NaNH2 (Amm2) | r²SCAN+D3 | density: 1.85 g/cm³ | energy above competing phases: 40 meV/atom [measured: NaNH2 (orthorhombic, Fddd): density 1.39 g/cm³]
calcium chloride (Pca21) | r²SCAN | density: 2.43 g/cm³ | energy above competing phases: 9 meV/atom | cohesive energy: 4.29 eV/atom [measured: CaCl2 (Pnnm): density 2.2 g/cm³ (given as relative density), cohesive energy 296 kcal/mol]
HgSnF6 (R-3) | r²SCAN | density: 5.92 g/cm³ | energy above competing phases: -32 meV/atom | cohesive energy: 3.42 eV/atom
NiMnO2 (R-3m) | r²SCAN+U | density: 6.06 g/cm³ | energy above competing phases: 11 meV/atom
Li2CaTiO4 (Pnma) | r²SCAN | density: 2.95 g/cm³ | energy above competing phases: 32 meV/atom | cohesive energy: 5.59 eV/atom
CoTeSeBr2 (Pm) | r²SCAN+rVV10 | density: 5.63 g/cm³ | energy above competing phases: 138 meV/atom | cohesive energy: 2.89 eV/atom | states at Fermi level: 0.38 per eV per atom
NaGaSi2N4 (Pc) | r²SCAN+rVV10 | density: 4.00 g/cm³ | cohesive energy: 5.17 eV/atom
RhReAs2Te2 (P21) | r²SCAN+rVV10 | density: 9.49 g/cm³ | cohesive energy: 4.49 eV/atom | states at Fermi level: 0.16 per eV per atom